When a (001)-oriented surface of monoclinic Ba1 F10 Zr2 [C2/c] is calculated with r²SCAN (remark: perhaps lowered by a distortion), the surface energy σ is 0.35 J m⁻².

When trigonal Ca2 Cl1 H3 [P-3m1] is calculated with diffusion Monte Carlo on cohesion (with LDA's fixed nodes), the diffusion Monte Carlo cohesive energy is 3.19 eV per atom.